{"compound": "Pt2ZnGa3", "space_group": "Pmc21", "method": "r2SCAN", "D(E_F) [per eV per atom]": 0.19}